crystal & space group & system & functional & result \\
\hline
SrAl2O(BO3)2 & R-3c & at T = 300 K & r²SCAN & frequency below which heat is carried in 100 nm grains (50%) 90 cm-1; frequency below which heat is carried in 100 nm grains (90%) 304 cm-1 \\
AgRu2(P2O7)2 & P-1 & at 300 K & r²SCAN & frequency below which heat is carried in 100 nm grains (50%) 136 cm-1 \\
Ba2CdB6O12 & R-3 & at 300 K & r²SCAN & frequency below which heat is carried in 100 nm grains (90%) 127 cm-1 \\
AgGa(SeO4)2 & C2/m & at T = 300 K & r²SCAN & frequency below which heat is carried in 100 nm grains (50%) 104 cm-1 \\
MgMnP4O12 & C2/c & at T = 600 K & r2SCAN+U & frequency below which heat is carried in 100 nm grains (50%) 98 cm-1; frequency below which heat is carried in 100 nm grains (90%) 1040 cm-1 \\
Ga2Al2Sb2O9 & Pbam & at T = 300 K & r²SCAN & frequency below which heat is carried in 100 nm grains (50%) 98 cm-1 \\
AgP2O6 & Cmcm & at 300 K & r²SCAN & frequency below which heat is carried in 100 nm grains (50%) 116 cm-1; frequency below which heat is carried in 100 nm grains (90%) 419 cm-1 \\
MoO(SO4) & P-1 & at 300 K & r2SCAN+U & frequency below which heat is carried in 100 nm grains (50%) 72 cm-1; frequency below which heat is carried in 100 nm grains (90%) 215 cm-1 \\